Computed values

When monoclinic InAl₃As₂Sb₂ (Pm, #6) is calculated with r2SCAN, the energy of formation is -0.38 eV/atom. We ran HSE06+D3 on orthorhombic AlSBr (Pmn2₁, #31) and found that its volume is 26.8 Å³/atom. We ran LDA on rhombohedral Ca₂IrB (R3m, #160) and found that its resistivity times mean free path, ρλ (along c) is 33.80 10⁻¹⁶ Ω m². When orthorhombic CsRb₂MgBr₅ (Immm, #71) (-1.5% equibiaxial strain in (100)) is calculated with LDA, the energy relative to the unstrained cell is 2.470 meV/atom and the mean in-plane stress, positive in tension is -0.795 GPa. We ran PBEsol on tetragonal Zn₂SnO₄ (I4̄2m, #121) and found that its energy of formation is -1.38 eV/atom. In experiments on ZnSiN2 (Pna21), the refractive index is 2.205 (film, at 676.4 nm, along c, TE max guided mode, assumed to be n_z). We ran r2SCAN on orthorhombic ZnSiN₂ (ε_biax = +1% in the (001) plane, all other strains zero) and found that its lowest optical phonon at the zone centre (negative if imaginary) is 142.8 cm⁻¹, its mean electronic relative permittivity is 4.825 and its long-wavelength refractive index (mean over directions) is 2.196. We ran PBEsol on Sc4Pb3Ge (Cm) and found that its volume is 23.0 Å³/atom. We ran r2SCAN on tetragonal Co₃Ir₃Ni₂Si₄ (I4̄2m, #121) and found that its density of states within about 0.4 eV of the Fermi level is 0.788 states/eV per atom, its highest zone-centre vibration of the computed cell is 419.6 cm⁻¹ and its energy of mixing from Ir3NiSi2 and Co3NiSi2 in the P-4m2 structure is 25.43 meV/atom. We ran HSE06 on Zr3SnH (Pm-3m) and found that its volume is 17.9 Å³/atom. When tetragonal MgZn₂Se₃ (P4̄m2, #115) is calculated with evGW0@PBEsol, the computed band gap is 2.89 eV. We ran PET-MAD-S 1.6+D3(BJ) (machine-learned potential) on monoclinic Cu₂In₂S₃Te (C2, #5) (+2.4% shear, axes [100] and [010]) and found that its lowest optical phonon at the zone centre (negative if imaginary) is 58.97 cm⁻¹. When tetragonal Ga₄PAs₂Sb (I4̄, #82) is calculated with r²SCAN+rVV10+SOC (remark: doubtful: it includes the strain energy of another functional's geometry), the energy of formation is -0.37 eV/atom.